With MS2, we obtain for LaNiSb2 (space group P4/nmm) a DOS within ~0.2 eV of E_F of 0.590 states/eV per atom.

With rVV10+SOC, we obtain for Rh₃Pb₂S₂ (space group R3̄m, No. 166) a DOS within ~0.2 eV of E_F of 0.556 states/eV per atom.

With DFT-r2SCAN, we obtain for AgNi₈In₃ (space group R3m, No. 160) (using the AgCu₈In₃ cell parameters) a mean nearest-neighbour (NN) spacing of 2.588 Å and an average first-shell bond length around the Ni site of 2.593 Å.

Calculations on TaWSi₃C₅ (space group P3m1, No. 156) with r²SCAN+rVV10 yield a DOS within ~0.2 eV of E_F of 0.213 states/eV per atom.